Calculated properties

compound	space group	method	result
Ge₂HfN₅Y	P4̄2m	DFT (r2SCAN)	ΔE_f -0.82 eV per atom
Cu3SF	P21/m	r2SCAN+rVV10	ρ_calc 5.30 g/cc; cohesive energy per atom 3.81 eV per atom
FeRu₄Si	P6̄m2	LDA, by a search for non-collinear orders	total magnetic moment allowing for noncollinear order 0.00 μB per formula unit
AlN₉V₈	P6₃/mmc	DFT (r2SCAN)	calculated band gap E_g 0.00 eV